Computed values

Q: What does HSE06 with spin–orbit coupling give for p-type conduction in rhombohedral CaBi2Te4 (R-3m, no. 166)?
A: The thermopower S with 1e+18 carriers/cm³ at 900 K is -63 μV/K, the thermopower S with 1e+19 carriers/cm³ at 900 K is 39 μV/K, the thermopower S with 1e+20 carriers/cm³ at 900 K is 161 μV/K and the thermopower S with 1e+21 carriers/cm³ at 900 K is 69 μV/K.

Q: What does r²SCAN with spin–orbit coupling give for conduction-band electrons in monoclinic Ga2Ge2O7 (P21/c, no. 14)?
A: The thermopower S with 1e+18 carriers/cm³ at 900 K is -489 μV/K, the thermopower S with 1e+19 carriers/cm³ at 900 K is -294 μV/K and the thermopower S with 1e+20 carriers/cm³ at 900 K is -123 μV/K.